In$_{20}$Bi$_{12}$PoSe$_{47}$ (P1); HSEsol; mean atomic volume 28.7 Å³ per atom